NH2- and NH-containing a-Si3N4 in a rearranged atomic configuration, one impact of a neutral 50 eV Ar atom, incident 55° off normal, on a line 1.34 Å from H 2.4 Å below the top and 1.36 Å from N 3.0 Å below the top, slab at 0 K, at peak force on the projectile; r2SCAN molecular dynamics (remark: one trajectory, not a mean; a learned potential made the glass); projectile force F_proj: 35.1 eV/Å; distance from the impinging particle to its closest silicon neighbor: 1.62 Å; depth of the projectile relative to the highest host atom (positive below, negative above): 1.95 Å; kinetic energy E_kin of the bombarding particle: 20.09 eV
α-quartz SiO2(0001) bearing 9.7 nm⁻² geminal silanols, OH-to-F exchanged at 6.3 nm⁻², one impact of a neutral 25 eV Ar atom, incident along the normal, aimed at a point 0.1 Å from the highest Si atom, on a line that passes 1.10 Å from F 0.1 Å above the top and 1.50 Å from O 0.4 Å below the top, slab at 0 K, at the moment of the greatest force on the projectile; r2SCAN molecular dynamics (remark: one trajectory, not a mean); projectile force F_proj: 21.0 eV/Å; distance from the impinging particle to its closest silicon neighbor: 1.73 Å; depth of the projectile relative to the highest host atom (positive below, negative above): -0.54 Å
Si(111), with one OH on each top Si atom, one impact of a neutral 25 eV Ar atom, incident along the normal, aimed at a point 0.1 Å from the highest Si atom, on a line that passes 0.70 Å from H 2.1 Å above the top and 0.18 Å from O 1.7 Å above the top, slab at 0 K, at the moment of the greatest force on the projectile; r2SCAN molecular dynamics (remark: one trajectory, not a mean); projectile force F_proj: 27.9 eV/Å; distance from the impinging particle to its closest oxygen neighbor: 1.61 Å; depth of the projectile relative to the highest host atom (positive below, negative above): -2.97 Å; kinetic energy E_kin of the bombarding particle: 9.24 eV
fluorinated monoclinic HfO2(-111), with 18.3 F per nm², after adding 6.1 HF per nm², one impact of a neutral 50 eV Ar atom, 0° incidence, aim 0.1 Å from the highest Hf atom, line of flight 1.11 Å from F at +1.6 Å and 1.72 Å from F at +1.2 Å relative to the top, T_slab = 0 K, at the peak of the force on the projectile; r2SCAN molecular dynamics (remark: one trajectory, not a mean); projectile force F_proj: 77.3 eV/Å; distance from the impinging particle to its closest hafnium neighbor: 1.55 Å; depth of the projectile relative to the highest host atom (positive below, negative above): -1.46 Å